| compound | symmetry | system | method | result |
|---|---|---|---|---|
| monoclinic Y₂Mo₄O₁₅ | P2₁/c | - | r²SCAN | calculated minimum vertical gap between the valence and conduction bands 3.82 eV |
| orthorhombic Gd₂US₅ | Pnma | - | r²SCAN | mass density 6.74 g cm⁻³; energy above the lowest-energy combination of other phases -5 meV atom⁻¹; cohesion energy 5.69 eV/atom |
| monoclinic gallium oxide | - | Agᵢ | the study of a defect (r2SCAN, against HSE06's band edges) | ΔHf of the defect at EF = E_VBM + Eg/2 in its most favorable growth limit 3.77 eV; Ag_i formation energy (EF at midgap, elemental Ag reference) 3.77 eV |
| calcium-ferrite-type CaCo₂O₄ | - | (101) surface, no spin | r²SCAN | surface energy σ 2.09 J/m² |
| ZnAlSbTe | Pmm2 | - | r²SCAN | mass density 4.88 g cm⁻³; energy above the lowest-energy combination of other phases 45 meV atom⁻¹; cohesion energy 2.84 eV/atom |
| trigonal BaMg₂Sb₂ | P-3m1 | - | HSE | hole Fermi surface complexity factor (HSE06) 1.0; smallest principal hole effective mass (HSE06) 0.35 m₀; mh* in the heaviest direction (HSE06) 0.51 m₀; smallest HSE06-calculated vertical energy distance from the hole band to the next band near the VB edge 0.05 eV; assured p-type complexity factor at the HSE06 level 1.0; assured hole density-of-states effective mass (HSE06) 0.40 m₀ |
| LiCo2Ni5 | Fmm2 | - | r²SCAN | average volume per atom 10.6 A^3/atom |
| TlGaSe2 | I4/mcm | neutral Ga vacancy | r²SCAN | change in net spin moment caused by a single vacancy 0.00 Bohr magnetons |